DFT results

When the (010) surface plane of ordered Ga0.75Al0.25As (space group Cm, #8) (10.2 Å thick) is calculated with AM05, the electron affinity is 4.02 eV.
When the (110) surface plane of cubic dimagnesium silicide (6.7 Å thick) is calculated with SCAN, the electron affinity is 4.07 eV.
When the (100) surface plane of O6 Sn1 Sr2 Ti1 (space group I4/m, #87) (11.3 Å thick) is calculated with r²SCAN, the electron affinity is 3.30 eV.
When a sheet of r-BN (space group R3m) (1 layer) is calculated with r2SCAN+rVV10, the electron affinity is 0.86 eV. Experiment gives BN (cubic, F-43m) an electron affinity of -0.3 eV.
When an isolated sheet of silicon monoarsenide is calculated with HSE06, the electron affinity is 3.46 eV.
We ran PBE on the (10-11) surface plane of A-type lutetium(III) oxide (10.9 Å thick) and found that its electron affinity is 2.06 eV. When Lu2O3 (Ia-3) is measured, the electron affinity is 2 eV.
We ran revPBE on the (11-20) surface plane of ordered Ga0.5Al0.5N (space group P3m1, #156) (4.7 Å thick) and found that its electron affinity is 3.53 eV.
We ran HSE06@PBE on the (11-20) surface plane of calcium nitride chloride (space group R-3m, #166) (7.2 Å thick) and found that its electron affinity is 1.46 eV.
We ran vdW-DF2 on an isolated sheet of H1 Si3 and found that its electron affinity is 3.95 eV.
When the (11-20) surface plane of ordered AlP0.5Sb0.5 (space group R3m, #160) (16.6 Å thick) is calculated with PBE0@PBE, the electron affinity is 3.70 eV.
We ran LDA on an isolated sheet of carborundum (space group P-6m2, #187) (1 ML) and found that its electron affinity is 2.75 eV. Experiment gives SiC (4H, P63mc) an electron affinity of 3.4 eV.
We ran PBE+D3 on the (010) surface plane of digold trisulfide (space group Fdd2, #43) (7.2 Å thick) and found that its electron affinity is 4.84 eV.